Computed values

When monoclinic hafnium zirconium tantalum nitride (HfZrTaN3) (No. 15) is calculated with PET-OMAD-S (machine-learned potential) (remark: doubtful: the cell and its end members may not have kept one structure), the E_mix (ref. Hf2TaN3 and Zr2TaN3, both Immm) is -3.026 meV atom⁻¹.